DFT (PBEsol) run on Ga2HfZrP4F2 (space group Imm2) (remark: doubtful: the cell and its end members may not have kept one structure) finished: alloy formation enthalpy from the P-6m2 parent compounds GaHfP2F and GaZrP2F = 0.102 meV/atom